* B2Al8P2Sb7As (space group Pm): r²SCAN average nearest-neighbor distance for antimony atoms 2.471 Å, average nearest-neighbor distance for arsenic atoms 2.444 Å